crystal; symmetry; system; theory; remark; enthalpy of formation [eV/atom]; experimental value
monoclinic YNbO4 (yttrium niobate); P21/c; -; DFT (PBEsol); -; -3.20; -
W3Se5S; -; atomically thin sheet; r2SCAN meta-GGA; -; -0.64; -
InSbTe3; -; atomically thin sheet; MACE-MPA-0 (machine-learned potential); -; -0.22; -
Ta3Ge2Si4; C2; -; DFT (PBE); -; -0.37; -
NaLi7F8; Fm-3m; -; SevenNet-0+D3(BJ) (machine-learned potential); -; -2.95; -
trigonal GaInScN3; P3m1; -; DFT (PBEsol); -; -0.67; -
Li8SeS3O16; P1; -; r2SCAN meta-GGA; -; -1.93; -
tetragonal MnSi2 (manganese disilicide); I4/mcm; -; MACE-MPA-0 (machine-learned potential); -; -0.24; -
tetragonal SnCuO2; P4mm; atomically thin sheet, 1L; DFT (PBEsol); doubtful: it includes the strain energy of another functional's geometry; -0.77; -
tetragonal InBi (indium bismuthide); P4/nmm; -; DFT (PBE); -; 0.00; -
hexagonal AgCo; P-6m2; -; RPBE; doubtful: it includes the strain energy of another functional's geometry; 0.43; -
orthorhombic Ga2In2AsN3; Fmm2; -; PET-OMAD-S (machine-learned potential); -; -0.10; -
tetragonal SnAl3; I4/mmm; -; r2SCAN meta-GGA; doubtful: it includes the strain energy of another functional's geometry; 0.23; -
monoclinic Si3SnGe2; Cm; -; PET-OMat-S (machine-learned potential); -; 0.09; -
CsCl-type RhMn; -; -; DFT (PBE); doubtful: it includes the strain energy of another functional's geometry; -0.17; -
FeSe; P4/nmm; -; rev-vdW-DF2; doubtful; -0.28; formation enthalpy -75.3 kJ/mol (298 K)
orthorhombic PdCuNiCo; Pmm2; -; SevenNet-l3i5 (machine-learned potential); -; 0.00; -
orthorhombic V3Si4As2; C222; -; DFT (PBEsol); -; -0.42; -
monoclinic Li4H8O4IBr2Cl; Pm; -; DFT (PBEsol); -; -1.35; -
cubic CdSr3F8; Pm-3m; -; PET-MAD-S 1.6 (machine-learned potential); -; -3.82; -
monoclinic ordered Ti1.5Zr1.5N2; Cm; -; DFT (PBE); doubtful: it includes the strain energy of another functional's geometry; -1.32; -
In2AlAs2Sb; Imm2; -; r2SCAN meta-GGA; -; -0.36; -
tetragonal NiPtRu2; P4mm; -; DFT (PBE); -; 0.02; -
monoclinic ordered W0.5Mo0.5Se2; Pm; atomically thin sheet, 1L; r²SCAN+rVV10; doubtful: it includes the strain energy of another functional's geometry; -0.61; -